Task: estimate the hybrid DFT (HSE06) result for Ce1 Cl6 H2 (C2/c).
Answer: theoretical energy gap 2.70 eV

Q: What does r2SCAN+U give for Cr1 Ga1 O6 V1 (P4_2nm)?
A: The avg. Bader charge (Ga) is 2.05 e, the avg. Bader charge (Cr) is 2.11 e, the avg. Bader charge (V) is 2.42 e and the avg. Bader charge (O) is -1.10 e.